LaY$_5$Al$_4$ [P4/mmm] / DFT-PBEsol / density of states within about 0.4 eV of the Fermi level 0.672 states/eV per atom